DFT results

monoclinic SnTaO<sub>3</sub> (C2, #5) | DFT-r2SCAN | electrons per atom (filled shells, O 2p): 4.9 | band centre from the Fermi level (filled shells, O 2p): -4.37 eV